{"compound": "Cd5S3Te2", "space_group": "I-4m2, No. 119", "method": "PBE", "heat of formation [eV atom⁻¹]": -0.54}
{"compound": "PbSi2Ge3", "space_group": "P3m1, No. 156", "method": "PET-OMat-S (machine-learned potential)", "heat of formation [eV atom⁻¹]": 0.19}
{"compound": "W2NbSi6", "space_group": "C2/m, No. 12", "method": "PBE", "heat of formation [eV atom⁻¹]": -0.38}
{"compound": "CuAl", "space_group": "R-3m, No. 166", "experiment": "CuAl (η2, C2/m): formation enthalpy -39.9 kJ/mol", "method": "PBEsol", "heat of formation [eV atom⁻¹]": -0.12}
{"compound": "CdHg2Te3", "space_group": "Imm2", "method": "PBEsol", "heat of formation [eV atom⁻¹]": -0.22}
{"compound": "Ni2Cu5", "space_group": "C2/m", "method": "LDA", "remark": "doubtful: it includes the strain energy of another functional's geometry", "heat of formation [eV atom⁻¹]": 0.02}
{"compound": "PbSnSi4C3Ge3", "space_group": "Cm, No. 8", "method": "PBEsol", "heat of formation [eV atom⁻¹]": 0.53}
{"compound": "Sn4S5Te2Se", "space_group": "Cm, No. 8", "method": "PET-OMat-S (machine-learned potential)", "heat of formation [eV atom⁻¹]": -0.29}
{"compound": "GaIn5PSb5", "space_group": "Cm, No. 8", "method": "revPBE", "remark": "doubtful: it includes the strain energy of another functional's geometry", "heat of formation [eV atom⁻¹]": -0.14}
{"compound": "AlGaTaSc", "space_group": "Pmm2, No. 25", "method": "MACE-MPA-0 (machine-learned potential)", "heat of formation [eV atom⁻¹]": -0.33}
{"compound": "Fe2CdSrBa2O6", "space_group": "C2/m, No. 12", "method": "vdW-DF-cx", "heat of formation [eV atom⁻¹]": -2.11}
{"compound": "berndtite (stannic sulfide)", "space_group": "P-3m1, No. 164", "experiment": "formation enthalpy -154 kJ/mol (298 K)", "method": "PBE+D2", "remark": "doubtful: it includes the strain energy of another functional's geometry", "heat of formation [eV atom⁻¹]": -0.48}
{"compound": "Si2GeSn", "space_group": "P3m1, No. 156", "method": "MACE-MPA-0 (machine-learned potential)", "heat of formation [eV atom⁻¹]": 0.11}
{"compound": "Cd3ZnMg4Te8", "space_group": "R3m, No. 160", "method": "PBE+D4", "heat of formation [eV atom⁻¹]": -0.65}
{"compound": "SrCaBa2Zr4O12", "space_group": "I4/mmm", "method": "PBEsol", "heat of formation [eV atom⁻¹]": -3.35}
{"compound": "SnSb", "space_group": "Pmna", "method": "PET-OMAD-S (machine-learned potential)", "heat of formation [eV atom⁻¹]": 0.04}